Relaxed structures from a DFT study of these cases:
- interstitial Cl in Ti2CN (I41/amd)
- a neutral C vacancy in Ti2CN (I41/amd); reconstructed, with one N atom moved from its own site to a site of C
- Cl trapped at a vacancy of C in Ti2CN (I41/amd)
- a neutral N vacancy in Ti2CN (I41/amd)
- Cl trapped at a vacancy of N in Ti2CN (I41/amd)
- a neutral Ti vacancy in Ti2CN (I41/amd)
- Cl trapped at a vacancy of Ti in Ti2CN (I41/amd)
- Cl migration by the interstitial mechanism in Ti2CN (I41/amd); at rest Cl takes a site of C and pushes that atom out

They can include metastable forms, forms that only their symmetry keeps from distorting, and reference structures, such as a clean host or a free molecule. Many lattices were held, and may come from another functional. Learned potentials proposed many of the starting structures, and made any amorphous part.

A supercell (32 C, 1 Cl, 31 N and 64 Ti atoms), relaxed in r2SCAN:
128
Lattice="-8.5547 -8.5547 0 8.5547 -8.5547 0 0 8.5547 8.5935" pbc="T T T"
Ti 0.038 -14.956 0.022
C -4.275 -12.829 0
C -0.003 -12.829 0
N -6.368 -10.694 0.008
Ti -4.278 -10.694 0.022
N -2.139 -10.694 0.001
Ti -0.001 -10.694 0.022
N 2.088 -10.694 0.008
Ti 4.035 -10.694 0.029
C -4.275 -8.558 0
C -0.004 -8.558 0
C 4.277 -8.557 0
N -6.417 -6.416 -0.001
Ti -4.316 -6.431 0.022
Ti 0.037 -6.431 0.022
N 2.138 -6.416 -0.001
Ti 4.238 -6.401 0.022
C -4.277 -4.276 0
C -0.002 -4.276 0
Cl -2.14 -2.139 0.001
Ti 0.241 -2.139 0.029
C -0.002 -0.002 0
N -2.139 -12.83 2.145
Ti 0.003 -12.837 2.126
C -4.273 -10.694 2.145
C -0.006 -10.694 2.145
Ti -4.282 -8.55 2.126
N -2.139 -8.557 2.145
Ti 0.003 -8.55 2.126
Ti 4.278 -8.557 2.121
C -8.553 -6.414 2.15
C -4.28 -6.419 2.15
C 0.001 -6.419 2.15
C 4.275 -6.414 2.15
Ti -4.277 -4.275 2.121
N -2.139 -4.271 2.149
Ti -0.002 -4.276 2.121
Ti 4.273 -4.282 2.126
N -2.14 -0.008 2.149
Ti -0.002 -0.002 2.121
Ti -2.139 -10.694 2.151
Ti 2.12 -10.694 2.2
C 4.266 -10.694 2.151
N 2.132 -8.552 2.155
Ti -6.417 -6.416 2.188
Ti -2.139 -6.434 2.193
Ti 2.138 -6.416 2.188
Ti 6.415 -6.398 2.193
N -6.423 -4.281 2.155
N 2.144 -4.281 2.155
C 0.01 -2.139 2.151
Ti 2.156 -2.139 2.2
N 2.144 0.003 2.155
Ti -2.139 -2.139 2.369
C -2.139 -10.694 4.247
N 0.002 -12.835 4.29
Ti 0.015 -10.694 4.258
N -4.281 -8.552 4.289
N 0.002 -8.552 4.29
Ti -2.139 -8.532 4.295
Ti 2.137 -8.547 4.32
Ti -4.284 -6.415 4.273
C -2.139 -6.415 4.293
Ti 0.005 -6.415 4.273
C 2.138 -6.416 4.297
Ti 4.271 -6.418 4.273
C 6.415 -6.418 4.293
Ti -6.418 -4.285 4.32
N -4.281 -4.281 4.302
Ti -2.139 -4.297 4.337
N 0.003 -4.281 4.302
Ti 2.139 -4.285 4.32
N 4.274 -4.28 4.289
Ti 6.415 -4.301 4.295
C -6.418 -2.139 4.3
Ti -4.298 -2.139 4.298
C -2.139 -2.139 4.347
Ti 0.019 -2.139 4.298
C 2.14 -2.139 4.3
Ti 4.261 -2.139 4.258
N -4.281 0.003 4.302
Ti -2.139 0.019 4.336
N 0.003 0.003 4.302
Ti 2.139 0.007 4.32
Ti 0.005 2.137 4.273
C 2.138 2.138 4.297
Ti 6.416 -2.139 6.225
C -2.139 -8.549 6.444
N -4.281 -6.411 6.44
Ti -2.139 -6.402 6.394
N 0.003 -6.411 6.44
Ti 2.138 -6.416 6.406
N 4.273 -6.422 6.44
C -6.414 -4.279 6.443
C -2.139 -4.271 6.449
C 2.135 -4.279 6.443
Ti -6.396 -2.139 6.4
N -4.276 -2.139 6.447
Ti -2.139 -2.139 6.442
N -0.002 -2.139 6.447
Ti 2.118 -2.139 6.4
N 4.279 -2.139 6.442
N 8.552 -2.139 6.442
C -6.414 0.001 6.443
C -2.139 -0.006 6.449
C 2.135 0.001 6.443
Ti -2.139 2.124 6.394
N 0.003 2.133 6.44
Ti 2.138 2.138 6.405
C -2.139 4.271 6.444
Ti -0.003 -8.556 6.472
Ti -4.279 -4.285 6.467
Ti 0 -4.285 6.467
Ti 4.279 -4.276 6.472
Ti -4.279 0.007 6.467
Ti 0 0.007 6.467
Ti 4.279 -0.002 6.472
Ti -0.002 4.279 6.472
N -2.139 -6.364 8.585
Ti -2.139 -4.286 8.569
Ti 2.119 -4.319 8.57
Ti -6.397 0.041 8.57
Ti -2.139 0.008 8.569
Ti 2.119 0.041 8.57
Ti 6.415 0.242 8.563
N -2.139 2.087 8.585
Ti -2.139 4.035 8.563
Ti 2.157 4.236 8.57

A supercell (32 C, 1 Cl, 32 N and 63 Ti atoms), relaxed in r2SCAN:
128
Lattice="-8.5547 -8.5547 0 8.5547 -8.5547 0 0 8.5547 8.5935" pbc="T T T"
C -0.001 -17.053 0.021
N -6.26 -10.684 0.034
Ti -4.213 -10.693 0
Ti 4.212 -10.693 0
N 6.259 -10.685 0.033
C -4.267 -8.551 0
C 4.265 -8.551 0
Ti -4.28 -6.425 0.014
Ti 4.279 -6.425 0.014
C -0.001 -4.43 0.017
Cl -0.001 -2.129 2.012
C -0.001 -14.924 2.139
N -2.133 -12.83 2.147
Ti -0.001 -12.828 2.122
N 2.131 -12.83 2.147
C -0.001 -10.695 2.132
N -2.134 -8.561 2.148
Ti -0.001 -8.561 2.124
N 2.133 -8.561 2.148
Ti -4.245 -8.536 2.121
Ti 4.243 -8.536 2.121
C -4.279 -6.42 2.149
C 4.278 -6.42 2.149
Ti -4.314 -4.301 2.132
N -2.13 -4.273 2.145
N 2.129 -4.273 2.145
Ti 4.313 -4.301 2.132
N -2.137 -0.007 2.145
N 2.136 -0.007 2.144
Ti -0.001 0.207 2.076
C -4.222 -10.695 2.157
Ti -2.128 -10.696 2.168
Ti 2.126 -10.696 2.168
C 4.22 -10.695 2.157
C -0.001 -6.471 2.155
Ti -6.398 -6.4 2.168
Ti -2.16 -6.437 2.176
Ti 2.159 -6.437 2.176
Ti 6.397 -6.4 2.168
Ti -0.001 -4.504 2.225
Ti -2.354 -2.137 2.15
Ti 2.352 -2.137 2.15
Ti -0.001 -10.691 4.244
N -0.001 -12.831 4.285
N -4.268 -8.555 4.303
Ti -2.138 -8.564 4.333
N -0.001 -8.565 4.294
Ti 2.136 -8.564 4.333
N 4.267 -8.555 4.303
Ti -0.001 -6.46 4.31
C -6.415 -6.414 4.296
Ti -4.278 -6.433 4.285
C -2.142 -6.431 4.304
C 2.14 -6.431 4.304
Ti 4.276 -6.433 4.285
C 6.414 -6.414 4.296
Ti -6.397 -4.277 4.318
N -4.285 -4.282 4.301
Ti -2.154 -4.275 4.316
N -0.001 -4.282 4.279
Ti 2.153 -4.275 4.316
N 4.284 -4.282 4.301
Ti 6.396 -4.277 4.318
C -6.421 -2.142 4.299
Ti -4.294 -2.127 4.306
C -2.143 -2.14 4.29
C 2.141 -2.14 4.29
Ti 4.293 -2.127 4.306
C 6.42 -2.142 4.299
Ti -2.134 -0.008 4.308
N -0.001 -0.012 4.281
Ti 2.132 -0.008 4.308
Ti -0.001 2.148 4.295
Ti -0.001 -2.127 4.453
N -0.001 -10.682 6.304
Ti -2.14 -6.431 6.431
N -0.001 -6.43 6.45
Ti 2.139 -6.431 6.431
C -2.139 -4.284 6.439
C 2.137 -4.284 6.439
N -4.272 -2.14 6.446
Ti -2.154 -2.142 6.427
N -0.001 -2.139 6.449
Ti 2.152 -2.142 6.427
N 4.27 -2.14 6.446
C -2.141 0.003 6.44
C 2.14 0.003 6.44
N -4.28 2.132 6.446
Ti -2.145 2.147 6.425
N -0.001 2.133 6.435
Ti 2.143 2.147 6.425
N 4.279 2.132 6.446
C -2.14 4.281 6.449
Ti -0.001 4.299 6.375
C 2.139 4.281 6.449
Ti -0.001 -8.606 6.499
Ti -4.27 -4.281 6.454
Ti -0.001 -4.302 6.453
Ti 4.269 -4.281 6.454
Ti -6.453 -2.14 6.452
Ti 6.452 -2.14 6.452
C -6.423 -0.014 6.461
Ti -4.282 -0.004 6.473
Ti -0.001 0.024 6.465
Ti 4.28 -0.004 6.473
C 6.421 -0.014 6.461
C 0 5.421 8.461
N -2.142 -6.411 8.586
Ti -0.001 -6.382 8.574
N 2.14 -6.411 8.586
C -4.259 -4.286 8.592
Ti -2.136 -4.284 8.558
C -0.001 -4.277 8.591
Ti 2.134 -4.284 8.558
C 4.257 -4.286 8.592
N -2.115 -2.139 8.588
Ti -0.001 -2.139 8.59
N 2.113 -2.139 8.588
Ti -6.434 -0.052 8.59
Ti 6.432 -0.052 8.59
Ti -2.136 0.005 8.56
C -0.001 -0.028 8.587
Ti 2.134 0.004 8.56
N -2.148 2.126 8.589
Ti -0.001 2.06 8.59
N 2.146 2.126 8.589
Ti -2.221 4.322 8.571
Ti 2.22 4.322 8.571

A supercell (32 C, 1 Cl, 32 N and 63 Ti atoms), relaxed in r2SCAN:
128
Lattice="-8.5547 -8.5547 0 8.5547 -8.5547 0 0 8.5547 8.5935" pbc="T T T"
Ti -0.001 -14.852 0.032
C -4.258 -12.832 0
C -0.001 -12.837 0.004
C 4.257 -12.832 0
Ti -4.2 -10.706 0.019
Ti -0.001 -10.693 0.011
Ti 4.199 -10.706 0.019
C -0.001 -8.518 0.001
Ti -4.257 -6.397 0.024
N -2.123 -6.386 0.002
Ti -0.001 -6.417 0.039
N 2.122 -6.386 0.002
Ti 4.255 -6.396 0.024
Cl -0.001 -0.273 0.004
C 0 -4.021 0.075
C 0 -2.917 0.843
C 0 -2.198 1.989
C -0.001 -10.698 2.122
N -2.133 -8.555 2.146
Ti -0.001 -8.551 2.139
N 2.131 -8.555 2.146
Ti -4.241 -8.547 2.149
Ti 4.24 -8.547 2.148
Ti -4.309 -4.289 2.139
Ti 4.308 -4.289 2.139
Ti -2.219 -2.135 2.149
Ti 2.217 -2.135 2.149
N -2.135 -0.01 2.143
N 2.134 -0.01 2.144
C -0.001 2.128 2.144
Ti -0.001 -12.846 2.158
C -4.253 -10.695 2.154
Ti -2.132 -10.697 2.171
Ti 2.131 -10.697 2.171
C 4.251 -10.695 2.154
Ti -6.415 -6.435 2.169
C -4.278 -6.416 2.15
Ti -2.152 -6.41 2.173
C -0.001 -6.441 2.151
Ti 2.151 -6.41 2.173
C 4.277 -6.416 2.15
Ti 6.414 -6.435 2.169
N -6.422 -4.281 2.152
N -2.152 -4.282 2.165
N 2.151 -4.282 2.165
N 6.421 -4.281 2.152
Ti -0.001 -4.4 2.311
Ti 0 0.044 2.362
Ti -0.001 -10.723 4.236
N -0.001 -12.821 4.3
C 2.143 -10.696 4.288
Ti -2.183 -8.562 4.296
N 0 -8.565 4.258
Ti 2.182 -8.562 4.295
Ti -4.283 -6.405 4.281
C -2.148 -6.422 4.305
Ti -0.001 -6.41 4.284
C 2.147 -6.422 4.305
Ti 4.282 -6.405 4.281
Ti -6.398 -4.269 4.322
N -4.285 -4.279 4.302
Ti -2.177 -4.279 4.325
N -0.001 -4.293 4.335
Ti 2.176 -4.28 4.325
N 4.284 -4.28 4.302
Ti 6.397 -4.269 4.323
Ti -4.281 -2.151 4.283
Ti -0.001 -2.177 4.326
Ti 4.28 -2.151 4.283
C -2.14 -2.143 4.283
C 2.139 -2.143 4.284
C 6.411 -2.141 4.288
N -4.275 0.001 4.297
Ti -2.171 -0.006 4.326
N 0 -0.01 4.324
Ti 2.17 -0.006 4.326
N 4.274 0.001 4.297
C -2.138 2.144 4.306
C 2.137 2.145 4.306
Ti 0 2.159 4.307
Ti -0.001 -8.609 6.226
N -0.001 -10.671 6.335
Ti -2.136 -6.439 6.43
Ti 2.135 -6.439 6.43
C -2.137 -4.282 6.446
Ti -0.001 -4.28 6.439
C 2.136 -4.282 6.446
Ti -6.427 -2.128 6.444
N -4.252 -2.136 6.434
Ti -2.141 -2.142 6.411
N -0.001 -2.142 6.425
Ti 2.14 -2.142 6.412
N 4.251 -2.136 6.434
Ti 6.425 -2.128 6.444
C -6.409 -0.005 6.444
Ti -4.247 0.007 6.435
C -2.128 0.01 6.444
Ti 0 0.011 6.436
C 2.127 0.01 6.444
Ti 4.246 0.007 6.435
C 6.408 -0.005 6.444
N -4.268 2.143 6.447
N 4.266 2.144 6.447
Ti -2.124 2.173 6.437
Ti 2.123 2.173 6.437
Ti 0 4.361 6.408
N -0.001 -6.446 6.463
Ti -4.273 -4.276 6.46
Ti 4.272 -4.276 6.46
N -0.001 2.182 6.478
C -2.134 4.297 6.462
C 2.133 4.297 6.462
Ti -2.141 -4.275 8.561
Ti 2.139 -4.275 8.561
N -6.241 -2.103 8.575
N -2.103 -2.136 8.584
N 2.102 -2.136 8.584
N 6.24 -2.103 8.575
Ti -6.197 -0.051 8.559
Ti 6.195 -0.05 8.559
C -4.216 0.009 8.586
Ti -2.122 0.008 8.562
Ti 2.12 0.008 8.562
C 4.214 0.009 8.586
N -6.428 2.118 8.592
N 6.426 2.118 8.592
Ti -2.216 4.348 8.579
Ti 2.215 4.348 8.579
